According to MACE-MPA-0 (machine-learned potential), ordered Al0.5In0.5 (P4/mmm) has a volume of 22.0 Å^3/atom.

According to DFT (PBEsol), a V_Ge[0] center (site 2 of 4) in Ge5Si (P2_1) (Ge-rich limit, 24-atom supercell) (remark: doubtful) has a defect formation energy of 2.48 eV.

At the DFT (PBEsol) level, ordered GeS0.2Se0.4Te0.4 (Cm) shows a lattice parameter a of 7.106 Å, a lattice constant b of 3.994 Å, a c-axis length of 16.32 Å, a mass density of 5.845 g cm⁻³, a mean NN distance of 2.661 Å and a β (conventional cell) of 97.42 deg.

In the lab, Ni2Ge (Pnma) shows a formation enthalpy of -26.3 kcal/mol (298 K). According to PET-OMat-S (machine-learned potential), Ni2Ge (P63/mmc) has an E_f of -0.28 eV atom⁻¹.

According to DFT (PBEsol), a (100)-oriented surface of ordered Ba0.5Sr0.5F2 (P4/nmm) (thickness t = 6.3 Å) has a theoretical lowest direct band-gap energy E_dir of 5.293 eV.

At the MACE-MPA-0 (machine-learned potential) level, HfTaZr6Si8 (Pm) shows a vt (polycrystal) of 3.915 km/s and a θD^el of 499.8 K.

At the PBE+D4 level, a (110)-oriented surface of CaLaCd2 (Fm-3m) (thickness t = 5.4 Å) shows a near-Fermi-level density of states (DOS, window half-width ≈ 0.2 eV) of 0.698 states/eV per atom.

At the DFT (r2SCAN) level, ordered Mg0.4Cd0.4Hg0.2Te (C2) shows a volume of 34.7 Å^3/atom.

At the PBE+U level, a Fe_Ga center (next to 2 As and 2 Sb) in Ga3As2Sb (Imm2) (Fe doping level: 16.7%) (remark: doubtful: the moment doesn't fit the electron count, so bands are partly filled on this k-mesh) shows a total magnetic moment per cell of 4.185 μ_B and a maximum site-projected spin moment of 3.380 μ_B.

At the DFT (PBEsol) level, a neutral Li-on-In antisite in Li2AgIn (F-43m) (32-atom cell, from the pure elements) shows a defect formation energy of 0.78 eV.

According to DFT (PBEsol), vanadium on the Ti site in LuScTi2O7 (C2) (V doping level: 16.7%) has a lattice parameter a of 6.431 Å, a lattice constant b of 9.056 Å, a c-axis length of 5.171 Å, an average of the 4 shortest interatomic distances from the doping site of 1.807 Å and a relative change in mean atomic volume of -0.485 %.

At the vdW-DF-C09 level, a (110)-oriented surface of MoGeSi (I4mm) (thickness t = 4.6 Å) (remark: doubtful: it includes the strain energy of another functional's geometry) shows a surface formation energy of 2.31 J/m2.

At the r2SCAN+D3(BJ) level, a N_S center (next to 1 Mo and 2 W) in ordered W0.5Mo0.5S2 (Pmma) (1 of 16 replaced) shows a lattice parameter a of 12.28 Å, a lattice constant b of 3.159 Å, a c-axis length of 5.469 Å, an average of the 3 shortest interatomic distances from the doping site of 2.006 Å and a relative change in mean atomic volume of -1.415 %.

When bulk ZnS (β, F-43m) is measured, the band gap is 3.6 eV (0 K). At the hybrid DFT (HSE06) level, a (110)-oriented surface of sphalerite (ZnS) (thickness t = 11.4 Å) shows a theoretical lowest direct band-gap energy E_dir of 3.644 eV.

At the SevenNet-0 (machine-learned potential) level, a Cl_F center in LiF (1 of 27 replaced) shows a substitution energy of 2.86 eV.

Experiment gives SiC (P63mc) a = 3.079, c = 5.053 Å (2H wurtzite, single crystal, X-ray diffraction) and a density of 3.2 g/cm³ (2H wurtzite, single crystal, X-ray density, X-ray diffraction). According to DFT (PBEsol), 2H-SiC (P6_3mc) has a lattice parameter a of 3.076 Å, a c-axis length of 5.048 Å, a mass density of 3.220 g cm⁻³, a mean NN distance of 1.883 Å and an average distance d_avg from Si to the 4 nearest atoms of 1.887 Å.

At the MACE-MPA-0 (machine-learned potential) level, In5PAsSb3 (R3m) shows a frequency of the lowest Γ-point optical mode (negative values denote imaginary frequencies) of 26.05 cm⁻¹.

According to DFT (PBEsol), FeCo2Ni2Pd3 (Pm) has a near-Fermi-level density of states (DOS, window half-width ≈ 0.4 eV) of 1.121 states/eV per atom, a spin polarisation near the Fermi level of -60.47 %, a maximum site-projected spin moment of 2.871 μ_B and an enthalpy of mixing ΔH_mix from the Pm end members FeCo2Ni5 and FeCo2Pd5 of 27.31 meV/atom.

At the DFT (r2SCAN) level, ordered Mg0.2Zn0.8Te (R3m) shows a theoretical lowest direct band-gap energy E_dir of 1.828 eV.

At the HSE06@PBE level, a (11-20)-oriented surface of ordered Sn0.25Si0.75C (P3m1) (thickness t = 8.0 Å) shows a theoretical band gap of 1.02 eV.

According to PET-MAD-S 1.6 (machine-learned potential), Ga2AlPAs2 (Pm) has a polycrystalline shear modulus in the Voigt-Reuss-Hill approximation of 42.67 GPa and a polycrystalline Young's modulus (Hill) of 106.1 GPa.

At the vdW-DF-C09 level, a (10-10) film of ZrN (about 8 Å thick) shows a work function Φ of 2.73 eV.

At the PBE+D3(BJ) level, ordered W0.5Mo0.5Se1.5Te0.5 (P2/m) shows a mean layer spacing of 6.535 Å.

According to PET-OMat-S (machine-learned potential), HfNb2VO8 (Pmmm) has a θD^el of 512.9 K.